Calculated properties

Task: estimate the ωB97M-V//ωB97X-D3(BJ) result for gaseous V(NHMe)4 (name: tetrakis(methylamido)vanadium).
Answer: V 3d contribution to the orbital from which the electron is removed in vertical ionisation 91 %, H 1s contribution to the orbital from which the electron is removed in vertical ionisation 4 % and rms radius of the hole orbital for vertical ionization 1.1 Å